DFT results

ωB97M-V//ωB97X-D3(BJ) predicts that the fragmentation pathway [AlBr2I]⁺ → AlBr2 + [I]⁺ (gas phase) (remark: not checked against measurements) has a dissociation energy at 0 K of 3.89 eV. ωB97M-V//ωB97X-D3(BJ) gives IrFCl2⁻(g) → IrFCl(g) + Cl⁻(g) (remark: not checked against measurements) a dissociation energy at 0 K of 2.24 eV. ωB97M-V//ωB97X-D3(BJ) predicts that the gas-phase dissociation Ru(allyl)I⁻ → RuI + allyl⁻ (remark: not checked against measurements) has a dissociation energy at 0 K of 4.38 eV. ωB97M-V//ωB97X-D3(BJ) gives the gas-phase dissociation SiMe3(CF3)⁺ → SiMe3 + CF3⁺ (remark: not checked against measurements) a dissociation energy at 0 K of 3.30 eV.